r²SCAN+rVV10//rev-vdW-DF2 predicts that the reaction CH3OH* → CH3O* + H* on Ru(0001) precovered with 1.3 hfac per nm² (1.59 nm² cell, hfac: hexafluoroacetylacetonate) (remark: the same calculation in rev-vdW-DF2 missed its lab check on clean surfaces' barriers; the barrier may be too high, as the path starts above the reactants' lowest state; the clean surface's cell may differ in width) has a transition-state energy relative to that on the clean surface, both referenced to the gas phase of 0.05 eV.

r²SCAN+rVV10//rev-vdW-DF2 gives the elementary step HI* → H* + I* on Br/Mo(110) (Br precoverage 6.2 nm⁻²) (A = 1.12 nm²) (remark: the same calculation in rev-vdW-DF2 missed its lab check on clean surfaces' barriers; the saddle is mainly another motion than the bond's breaking; the clean surface's value is doubtful) a transition-state energy relative to that on the clean surface, both referenced to the gas phase of 0.42 eV.

RPBE//rev-vdW-DF2 gives the reaction Rh(CH2CHCH2)(CO)2* → Rh(CO)2* + CH2CHCH2* on Rh(211) precovered with 7.5 CO per nm² (1.07 nm² cell) (remark: the layer rearranges into a higher form than its reference, and a lower one may exist; it binds differently on the clean surface; the clean surface's value is doubtful) a transition-state energy relative to that on the clean surface, both referenced to the gas phase of 4.04 eV.

rev-vdW-DF2 predicts that the reaction IrH(CO)4* → Ir(CO)4* + H* on Ir(111) precovered with 5.8 NH per nm² (1.03 nm² cell) (remark: this method missed its lab check on clean surfaces' barriers; the layer rearranges into a higher form than its reference, and a lower one may exist; the clean surface's value is doubtful) has a transition-state energy relative to that on the clean surface, both referenced to the gas phase of 0.61 eV.